First-principles data

Within PBEsol, orthorhombic W₃Ta₄Mo₅ (space group Imm2) is found to have an atomic volume of 16.1 Å^3/atom.

Within PBEsol, MgGa2SiSb4 (space group I-42m) is found to have a lowest ω_opt(Γ) (< 0 if imaginary) of 46.15 cm-1.

Within HSE06, AlSi3C3N (space group Pm) is found to have a calculated min. direct gap of 4.324 eV.

Within SevenNet-0 (machine-learned potential), orthorhombic Nb₁₁Cu (space group Immm) is found to have a lowest ω_opt(Γ) (< 0 if imaginary) of 66.31 cm-1.

Within LDA, tetragonal Li₂ZnSnS₄ (space group I4̄2m) is found to have an atomic volume of 20.0 Å^3/atom.

Within optB86b-vdW, orthorhombic MgHg₂Se₃ (space group Cmc2₁) (remark: doubtful: the gap is so narrow that the bands may be inverted) is found to have a harmonic average of the effective mass of holes over crystal directions of 0.090 m_e.

Within LDA (VWN), trigonal VTe₂ (space group P3̄m1) is found to have a density of states within about 0.2 eV of the Fermi energy of 0.941 states/eV per atom, a mean magnitude of the group velocity on the Fermi surface of 1.967 10⁵ m/s, a spin polarization P close to the Fermi level of 50.60 % and a maximum spin magnetic moment on a single atom of 1.152 Bohr magnetons.

monoclinic Na₃GaP₂O₈ (space group C2/m) was studied in mTASK, where its electron effective mass equals 0.69 m_e.

Within LDA, tetragonal BaPt₂Ga₂ (space group I4/mmm) (remark: doubtful: it includes the strain energy of another functional's geometry) is found to have an E_form of -0.75 eV/atom.

Within r2SCAN+rVV10+SOC, monoclinic ScGaBi₂S₆ (space group Pm) is found to have an E_form of -0.89 eV/atom.

SrAuIn2Ge (space group I4mm) (+1% uniaxial strain along [110], other dimensions held) was studied in r2SCAN, where its avg. NN distance r_NN equals 2.818 Å, its d_min(Au–first shell) equals 2.524 Å and its longest Au bond length in the first coordination shell equals 2.805 Å.

rhombohedral Ba₂PdCuAl₆ (space group R3̄m) was studied in rev-vdW-DF2 (remark: doubtful: it includes the strain energy of another functional's geometry), where its E_form equals -0.37 eV/atom.